non-crystalline In-Zn oxide of metal composition In:Zn = 1:3, In atom (bonded to 5 O; 2.45 Å from the defect) at an O vacancy (charge +2; the missing O was bonded to 2 In and 1 Zn; nearest metals In at 2.4 Å, In at 2.4 Å, Zn at 2.7 Å, Zn at 3.0 Å and Zn at 3.4 Å) by r2SCAN (remark: such values missed their lab check, which had only other elements; a learned potential made the glass; the sign means little, as η is near 1) => ¹¹⁵In C_Q 222 MHz, asymmetry parameter of the nuclear quadrupole interaction 0.90
amorphous In-Ga-Zn-O (In:Ga:Zn = 2:1:2), In atom (bonded to 4 O at 1.99 to 2.10 Å), quenched sample no. 6, free of defects by r2SCAN (remark: such values missed their lab check, which had only other elements; a learned potential made the glass; the sign means little, as η is near 1) => ¹¹⁵In C_Q -225 MHz, asymmetry parameter of the nuclear quadrupole interaction 0.99
amorphous In-Ga-Zn-O (In:Ga:Zn = 10:1:1), In atom (bonded to 5 O at 2.03 to 2.22 Å), quenched sample no. 5, free of defects by r2SCAN (remark: such values missed their lab check, which had only other elements; a learned potential made the glass) => ¹¹⁵In C_Q 200 MHz, asymmetry parameter of the nuclear quadrupole interaction 0.60
non-crystalline In-Ga oxide of metal composition In:Ga = 2:1, In atom (bonded to 6 O at 2.13 to 2.37 Å), quenched sample no. 5, free of defects by r2SCAN (remark: such values missed their lab check, which had only other elements; a learned potential made the glass) => ¹¹⁵In C_Q 221 MHz, asymmetry parameter of the nuclear quadrupole interaction 0.21
amorphous In-Ga-Zn-O (In:Ga:Zn = 3:2:1), In atom (neighbours O at 2.04, 2.10, 2.10 and 2.23 Å; H at 1.89 Å; nearest metal In at 3.14 Å; 1.89 Å from the defect) at an O vacancy holding one H (charge +1; as H on metal; the missing O was bonded to 4 In; nearest metals In at 2.0 Å, In at 2.2 Å, In at 2.2 Å, In at 2.3 Å and Ga at 3.3 Å) by HSE06 on r2SCAN geometries (remark: such values missed their lab check, which had only other elements; a learned potential made the glass) => ¹¹⁵In C_Q 177 MHz, asymmetry parameter of the nuclear quadrupole interaction 0.66
non-crystalline In-Zn oxide of metal composition In:Zn = 2:1, In atom (bonded to 5 O and 1 H; to 5 O without the defect; 2.15 Å from the defect) at two interstitial H from a split H2 (charge 0; as one H on metal and a hydroxyl; the metals nearest to either H are Zn at 1.7 Å, In at 2.1 Å, In at 2.6 Å, In at 2.8 Å and In at 2.9 Å) by r2SCAN (remark: such values missed their lab check, which had only other elements; a learned potential made the glass) => ¹¹⁵In C_Q 153 MHz, asymmetry parameter of the nuclear quadrupole interaction 0.57
amorphous In-Ga-Zn-O (In:Ga:Zn = 3:1:1), In atom (bonded to 5 O; 3.10 Å from the defect) at an O vacancy (charge +2; the missing O was bonded to 2 In, 1 Ga and 1 Zn; nearest metals Zn at 2.3 Å, In at 2.5 Å, In at 2.7 Å, Ga at 2.9 Å and In at 3.1 Å) by LAK on r2SCAN geometries (remark: such values missed their lab check, which had only other elements; a learned potential made the glass) => ¹¹⁵In C_Q 236 MHz
non-crystalline In-Zn oxide of metal composition In:Zn = 5:1, In atom (bonded to 6 O; to 5 O without the defect; 3.84 Å from the defect) at an O vacancy holding one H (charge -1; as H on metal; the missing O was bonded to 3 In; nearest metals In at 1.7 Å, In at 2.0 Å, In at 2.3 Å, In at 2.9 Å and Zn at 3.4 Å) by HSE06 on r2SCAN geometries (remark: such values missed their lab check, which had only other elements; a learned potential made the glass; the structure isn't a minimum in HSE06; it may ionize in a larger cell; metals trap two of the electrons, and in HSE06 such forms are almost never as stable as charge +1) => ¹¹⁵In C_Q -179 MHz
amorphous In-Zn oxide (In:Zn = 1:2), In atom (bonded to 6 O; 2.54 Å from the defect) at an O vacancy holding two H (charge +2; as one H on metal and a hydroxyl; the missing O was bonded to 2 In and 2 Zn; nearest metals Zn at 1.9 Å, In at 2.4 Å, Zn at 2.7 Å, In at 2.7 Å and Zn at 3.1 Å) by HSE06 on r2SCAN geometries (remark: such values missed their lab check, which had only other elements; a learned potential made the glass) => ¹¹⁵In C_Q -150 MHz
amorphous In-Ga oxide (In:Ga = 3:1), In atom (bonded to 5 O; 2.68 Å from the defect) at interstitial H (charge +1; as a hydroxyl; nearest metals In at 2.7 Å, In at 2.7 Å, In at 2.8 Å, In at 2.9 Å and In at 3.0 Å) by LAK on r2SCAN geometries (remark: such values missed their lab check, which had only other elements; a learned potential made the glass; includes a lasting rearrangement of the glass) => ¹¹⁵In C_Q 181 MHz
amorphous In-Ga oxide (In:Ga = 1:5), In atom (bonded to 6 O; to 5 O without the defect; 2.49 Å from the defect) at an O vacancy (charge +2; the missing O was bonded to 1 In and 2 Ga; nearest metals Ga at 2.1 Å, Ga at 2.4 Å, In at 2.5 Å, Ga at 3.6 Å and Ga at 3.6 Å) by r2SCAN (remark: such values missed their lab check, which had only other elements; a learned potential made the glass; includes a lasting rearrangement of the glass) => ¹¹⁵In C_Q -276 MHz, asymmetry parameter of the nuclear quadrupole interaction 0.34
amorphous In-Ga-Zn-O (In:Ga:Zn = 3:1:2), In atom (bonded to 4 O and 1 H; to 5 O without the defect; 2.16 Å from the defect) at an O vacancy holding one H (charge -1; as H on metal; the missing O was bonded to 3 In; nearest metals In at 1.9 Å, In at 2.2 Å, In at 2.2 Å, Zn at 3.5 Å and Zn at 3.5 Å) by r2SCAN (remark: such values missed their lab check, which had only other elements; a learned potential made the glass; it may ionize in a larger cell; metals trap two of the electrons, and in HSE06 such forms are almost never as stable as charge +1; includes a lasting rearrangement of the glass; the sign means little, as η is near 1) => ¹¹⁵In C_Q -147 MHz, asymmetry parameter of the nuclear quadrupole interaction 0.92
amorphous InGaZnO4 (a-InGaZnO4), In atom (bonded to 6 O; 3.20 Å from the defect) at an O vacancy with one H 2.7 Å away (charge -1; as H on metal; the missing O was bonded to 1 In and 3 Zn; the metals nearest to the vacant site are In at 1.4 Å, Zn at 2.2 Å, Zn at 2.4 Å, Zn at 3.0 Å and In at 3.2 Å) by LAK on r2SCAN geometries (remark: such values missed their lab check, which had only other elements; a learned potential made the glass; metals trap two of the electrons, and in HSE06 such forms are almost never as stable as charge +1; includes a lasting rearrangement of the glass) => ¹¹⁵In C_Q -116 MHz
amorphous In-Ga-Zn oxide (In:Ga:Zn = 5:1:3), In atom (bonded to 6 O; 3.39 Å from the defect) at an O vacancy (charge +2; the missing O was bonded to 2 In and 2 Zn; nearest metals In at 2.1 Å, Zn at 2.2 Å, In at 2.6 Å, Zn at 2.8 Å and In at 3.4 Å) by LAK on r2SCAN geometries (remark: such values missed their lab check, which had only other elements; a learned potential made the glass) => ¹¹⁵In C_Q -183 MHz
amorphous In-Ga-Zn-O (In:Ga:Zn = 5:1:6), In atom (bonded to 4 O; to 5 O without the defect; 2.40 Å from the defect) at an O vacancy (charge +2; the missing O was bonded to 2 In and 1 Ga; nearest metals Ga at 1.8 Å, In at 2.4 Å, In at 2.6 Å, Zn at 3.2 Å and In at 3.5 Å) by r2SCAN (remark: such values missed their lab check, which had only other elements; a learned potential made the glass) => ¹¹⁵In C_Q -218 MHz, asymmetry parameter of the nuclear quadrupole interaction 0.50
amorphous In-Ga-Zn-O (In:Ga:Zn = 2:3:1), In atom (bonded to 6 O; 3.83 Å from the defect) at interstitial H (charge -1; as H on metal; nearest metals Ga at 1.7 Å, Zn at 1.8 Å, Ga at 2.7 Å, Ga at 3.1 Å and In at 3.2 Å) by HSE06 on r2SCAN geometries (remark: such values missed their lab check, which had only other elements; a learned potential made the glass; usually not the lowest form at this charge) => ¹¹⁵In C_Q 237 MHz
amorphous In-Ga oxide (In:Ga = 1:1), In atom (bonded to 5 O; to 4 O without the defect; 2.58 Å from the defect) at interstitial H (charge -1; as a hydroxyl; nearest metals Ga at 2.3 Å, Ga at 2.5 Å, In at 2.6 Å, Ga at 2.6 Å and In at 2.9 Å) by HSE06 on r2SCAN geometries (remark: such values missed their lab check, which had only other elements; a learned potential made the glass; metals trap two of the electrons, and in HSE06 such forms are almost never as stable as charge +1; includes a lasting rearrangement of the glass) => ¹¹⁵In C_Q 244 MHz
amorphous In-Ga-Zn-O (In:Ga:Zn = 2:1:3), In atom (bonded to 5 O; 2.86 Å from the defect) at interstitial H (charge -1; as H on metal; nearest metals Ga at 1.6 Å, In at 2.1 Å, In at 2.9 Å, Zn at 3.4 Å and Ga at 3.7 Å) by LAK on r2SCAN geometries (remark: such values missed their lab check, which had only other elements; a learned potential made the glass; usually not the lowest form at this charge; includes a lasting rearrangement of the glass; the sign means little, as η is near 1) => ¹¹⁵In C_Q -248 MHz
amorphous In2O3, In atom (neighbours O at 2.08, 2.11, 2.14 and 2.33 Å; H at 1.81 Å; nearest metal In at 3.28 Å; 1.81 Å from the defect) at an O vacancy holding two H (charge 0; as two H on metals; the missing O was bonded to 4 In; nearest metals In at 2.0 Å, In at 2.2 Å, In at 2.3 Å, In at 2.4 Å and In at 3.3 Å) by HSE06 on r2SCAN geometries (remark: such values missed their lab check, which had only other elements; a learned potential made the glass) => ¹¹⁵In C_Q -279 MHz, asymmetry parameter of the nuclear quadrupole interaction 0.24
non-crystalline In-Ga oxide of metal composition In:Ga = 1:2, In atom (with a share of the trapped electrons; neighbours O at 2.17, 2.23, 2.32 and 2.55 Å; nearest metal In at 2.86 Å; 4.03 Å from the defect) at an O vacancy holding one H (charge -1; as H on metal; the missing O was bonded to 3 Ga; nearest metals Ga at 1.9 Å, Ga at 2.1 Å, Ga at 2.4 Å, Ga at 2.7 Å and Ga at 3.4 Å) by LAK on r2SCAN geometries (remark: such values missed their lab check, which had only other elements; a learned potential made the glass; it may ionize in a larger cell; metals trap two of the electrons, and in HSE06 such forms are almost never as stable as charge +1) => ¹¹⁵In C_Q 167 MHz, asymmetry parameter of the nuclear quadrupole interaction 0.51
amorphous In-Ga-Zn-O (In:Ga:Zn = 4:1:1), In atom (bonded to 6 O; 3.79 Å from the defect) at an O vacancy (charge 0; the missing O was bonded to 3 In; nearest metals In at 1.5 Å, In at 2.3 Å, In at 2.8 Å, In at 3.8 Å and In at 3.9 Å) by HSE06 on r2SCAN geometries (remark: such values missed their lab check, which had only other elements; a learned potential made the glass; includes a lasting rearrangement of the glass; the sign means little, as η is near 1) => ¹¹⁵In C_Q 202 MHz
amorphous In-Ga-Zn-O (In:Ga:Zn = 1:3:2), In atom (bonded to 5 O at 2.05 to 2.34 Å), quenched sample no. 6, free of defects by r2SCAN (remark: such values missed their lab check, which had only other elements; a learned potential made the glass) => ¹¹⁵In C_Q -247 MHz, asymmetry parameter of the nuclear quadrupole interaction 0.81
amorphous In-Ga-Zn-O (In:Ga:Zn = 1:1:4), In atom (bonded to 6 O; 3.77 Å from the defect) at an O vacancy holding one H (charge -1; as H on metal; the missing O was bonded to 1 In and 3 Zn; nearest metals Zn at 1.7 Å, Zn at 1.9 Å, Zn at 2.0 Å, In at 2.4 Å and Zn at 3.6 Å) by r2SCAN (remark: such values missed their lab check, which had only other elements; a learned potential made the glass; it may ionize in a larger cell; metals trap two of the electrons, and in HSE06 such forms are almost never as stable as charge +1; includes a lasting rearrangement of the glass) => ¹¹⁵In C_Q 247 MHz, asymmetry parameter of the nuclear quadrupole interaction 0.31
non-crystalline In-Zn oxide of metal composition In:Zn = 1:1, In atom (bonded to 6 O at 2.07 to 2.39 Å), quenched sample no. 7, free of defects by r2SCAN (remark: such values missed their lab check, which had only other elements; a learned potential made the glass) => ¹¹⁵In C_Q 170 MHz, asymmetry parameter of the nuclear quadrupole interaction 0.86